## RbNaZnO2 in C2/c
SevenNet-0 (machine-learned potential) results
shear modulus (Hill average): 18.32 GPa
Young's modulus (Hill average): 49.07 GPa
Poisson's ratio (Hill average): 0.340
longitudinal speed of sound in a polycrystal: 4.263 km/s
transverse speed of sound in a polycrystal: 2.102 km/s
elastic Debye temperature: 276.0 K

## cubic Cu1 Ti3 in Pm-3n, #223
HSE results
remark: doubtful: it includes the strain energy of another functional's geometry
formation energy: 0.01 eV per atom